When a C atom (in a molecule with no bond to the surface; bonded to 3 H and C; one of 6 alike) of intact adsorbed 2,2,6,6-tetramethyl-3,5-heptanedione (enol) on (101)-oriented α-cristobalite SiO2 with a single-silanol surface concentration of 4.9 × 10¹⁴ cm⁻² (surface coverage 0.61 nm⁻²) is calculated with HSE06 ΔSCF on r²SCAN+rVV10 geometries (remark: not checked against measurements), the core-level C 1s binding-energy shift (relative to C bonded to 3 H and C in gaseous Hthd, 1.54 Å from its heavy neighbour) is -0.16 eV.